Simulation summary

According to r2SCAN, orthorhombic Ba2Pd3P3 in Immm, No. 71 has an interband ε2 (0.5 eV) of 33, an interband ε2 (0.75 eV) of 21, an interband ε2 (1 eV) of 12, an interband ε2 (1.25 eV) of 12, an interband ε2 (1.5 eV) of 12 and an interband ε2 (2 eV) of 9.1.

According to r2SCAN, KCo2As2 in I4/mmm has a colour CIELAB (L*) of 69, a colour CIELAB (a*) of 15, a colour CIELAB (b*) of 2 and a colour CIELAB (C*) of 15.

At the r2SCAN level, tetragonal Sc3Ni2Zn in P4/mmm, No. 123 shows a quadrupole coupling size (Zn) of 1.56 MHz and a highest NQR line (Zn) of 0.469 MHz.

At the r²SCAN+rVV10 level, triclinic C22H22MnN8O6S2 in P-1, No. 2 shows a mean Bader charge (Mn) of 1.57 e, a mean Bader charge (C) of 0.31 e, a mean Bader charge (O) of -1.42 e, a mean Bader charge (N) of -1.34 e, a mean Bader charge (H) of 0.18 e and a mean Bader charge (S) of 3.40 e.

At the r2SCAN level, orthorhombic MgPt8In2 in Immm, No. 71 shows an electrons per atom (filled shells, Pt 5d) of 9.0, a band centre from the Fermi level (filled shells, Pt 5d) of -3.13 eV, an electrons per atom (filled shells, In 5s) of 1.2, a band centre from the Fermi level (filled shells, In 5s) of -6.27 eV, an electrons per atom (filled shells, In 5p) of 2.1 and a band centre from the Fermi level (filled shells, In 5p) of -4.03 eV.

At the HSE06 level, Na2DyYS4 in P2/m (remark: 4f levels left out) shows a theoretical band gap of 3.23 eV.

At the r²SCAN+U level, Cr4WF12 in I4/mmm shows a formation energy of -2.63 eV per atom.

At the r2SCAN level, tetragonal BaNi2As2 in I4/mmm shows an interband ε2 (0.5 eV) of 40, an interband ε2 (0.75 eV) of 22, an interband ε2 (1 eV) of 12, an interband ε2 (1.25 eV) of 8.3, an interband ε2 (1.5 eV) of 8.7 and an interband ε2 (2 eV) of 8.3.

At the r2SCAN level, tetragonal TaPd6Ga in P4/mmm, No. 123 shows an interband ε2 (0.5 eV) of 7.2, an interband ε2 (0.75 eV) of 11, an interband ε2 (1 eV) of 35, an interband ε2 (1.25 eV) of 51, an interband ε2 (1.5 eV) of 48 and an interband ε2 (2 eV) of 34.

At the r²SCAN+rVV10 level, Na2BaCeBr8 in P2/m shows an electrons per atom (filled shells, Ba 5p) of 6.0, a band centre from the valence band top (filled shells, Ba 5p) of -11.70 eV, an electrons per atom (filled shells, Ce 5d) of 2.0, an electrons per atom (filled shells, Ce 4f) of 1.0, a band centre from the valence band top (filled shells, Ce 4f) of -1.71 eV and an electrons per atom (filled shells, Br 4p) of 5.5.

At the r²SCAN+rVV10 level, tetragonal Rb2K2OCl2 in I4/mmm, No. 139 shows a quadrupole coupling size (K) of 14.6 MHz, a highest NQR line (K) of 7.34 MHz, a field gradient Vzz (O) of 1.00 ×10²¹ V/m², a field gradient's asymmetry (O) of 0.00, a quadrupole coupling size (O) of 0.616 MHz and a highest NQR line (O) of 0.185 MHz.

At the r2SCAN level, ZrTiCu in I4mm shows a nearest neighbours (Ti–Cu) of 2.62 Å and a nearest neighbours (Zr–Cu) of 2.93 Å.